Relaxed structures from a DFT study of the aqueous cleavage of the Si-N bond of Si(OH)3-NHSi(NH2)3 (a cluster model of silicon nitride) by water; 3 further explicit waters

They can include metastable forms and fragments. Learned potentials proposed many of the starting structures.

The reactants' complex (18 H, 4 N, 7 O and 2 Si atoms, singlet), relaxed in B3LYP-D4 in a continuum of water:
31
pbc="F F F"
N -2.03 -1.362 1.287
Si -1.213 -0.387 0.117
N -1.482 -0.95 -1.504
N -1.754 1.263 0.251
N 0.469 -0.494 0.452
Si 1.841 -0.419 -0.58
O 3.123 0.209 0.226
O 1.424 0.462 -1.906
O 2.357 -1.88 -1.107
O 0.125 -3.226 -1.927
O -1.05 -0.536 3.844
O 2.415 2.788 0.837
O 0.274 2.746 -0.928
H -1.832 -2.364 1.28
H -3.037 -1.225 1.381
H -2.452 -1.17 -1.735
H -1.1 -0.371 -2.255
H -2.662 1.471 -0.168
H -1.742 1.66 1.193
H 0.69 -0.657 1.436
H 2.99 1.149 0.509
H 1.032 1.349 -1.719
H 1.626 -2.475 -1.417
H -0.52 -2.481 -1.771
H -0.145 -3.925 -1.312
H -0.088 -0.502 3.732
H -1.388 -0.835 2.961
H 1.652 2.909 0.222
H 3.061 3.459 0.57
H -0.53 2.297 -0.528
H -0.055 3.498 -1.441

The products' complex (18 H, 4 N, 7 O and 2 Si atoms, singlet), relaxed in B3LYP-D4 in a continuum of water:
31
pbc="F F F"
N -3.504 1.608 0.139
Si -1.853 1.192 -0.025
N -1.011 1.544 -1.516
N -1.728 -0.511 0.211
N -0.908 2.067 1.151
Si 2.247 0.37 -0.032
O 2.167 -0.999 0.87
O 1.363 0.239 -1.404
O 3.84 0.468 -0.407
O -0.032 -1.112 2.373
O 1.867 -3.565 -0.123
O 1.777 1.673 0.825
O 0.078 -2.222 -1.856
H -4.211 1.151 -0.435
H -3.769 2.572 0.332
H -1.465 1.197 -2.364
H -0.79 2.531 -1.67
H -1.201 -1.065 -0.47
H -2.585 -1.005 0.458
H -1.133 1.85 2.124
H 1.381 -1.074 1.484
H 0.497 0.767 -1.473
H 4.107 1.1 -1.091
H -0.235 -2.012 2.668
H -0.698 -0.914 1.657
H 2.665 -3.882 -0.571
H 2.103 -2.673 0.222
H 0.786 1.814 0.967
H -0.941 3.086 1.056
H 0.627 -2.825 -1.31
H 0.558 -1.37 -1.788

An intermediate (18 H, 4 N, 7 O and 2 Si atoms, singlet), relaxed in B3LYP-D4 in a continuum of water:
31
pbc="F F F"
N -1.114 -2.587 0.9
Si 0.317 -1.719 0.626
N 1.597 -2.598 1.332
N 0.809 -1.766 -1.153
N 0.021 -0.075 0.929
Si 1.048 1.32 0.654
O 0.945 2.163 -0.833
O 2.334 0.307 -0.054
O 2.15 1.849 1.837
O -1.35 -0.8 -2.718
O -0.249 2.37 1.304
O -2.779 2.049 0.491
O -1.526 1.812 -1.998
H -2.034 -2.18 0.752
H -1.137 -3.603 0.877
H 1.52 -2.873 2.309
H 2.562 -2.362 1.107
H 1.106 -2.69 -1.483
H 1.602 -1.109 -1.248
H -0.878 0.12 1.365
H -0.078 3.312 1.168
H 3.023 0.066 0.579
H 1.738 2.423 2.498
H 0.035 -1.43 -1.773
H -2.169 -1.232 -2.432
H 1.633 1.872 -1.449
H -1.851 2.153 0.849
H -3.095 1.207 0.851
H -2.101 1.868 -1.2
H -0.623 1.978 -1.632
H -1.458 0.154 -2.454

An intermediate (18 H, 4 N, 7 O and 2 Si atoms, singlet), relaxed in B3LYP-D4 in a continuum of water:
31
pbc="F F F"
N 0.008 2.611 1.482
Si -0.678 1.033 1.325
N -1.928 0.88 0.165
N -1.244 0.453 2.818
N 0.675 0.087 0.623
Si 1.605 0.583 -1.193
O 1.709 2.157 -0.69
O 0.155 0.049 -1.871
O 2.702 -0.588 -0.685
O 1.679 -3.182 -0.129
O -2.858 -1.804 0.408
O 2.442 0.84 -2.676
O -0.776 -2.529 -1.304
H -0.627 3.401 1.367
H 0.605 2.79 2.293
H -2.779 1.427 0.301
H -1.645 0.89 -0.816
H -1.66 -0.473 2.906
H -0.814 0.75 3.692
H 1.45 0.072 1.297
H 1.165 2.436 0.091
H 0.165 0.095 -2.838
H 3.441 -0.689 -1.304
H 0.777 -3.038 -0.497
H 2.123 -2.323 -0.291
H -3.734 -1.878 -0.001
H -2.615 -0.845 0.326
H 2.27 1.695 -3.092
H 0.405 -0.899 0.536
H -1.535 -2.374 -0.696
H -0.482 -1.623 -1.547
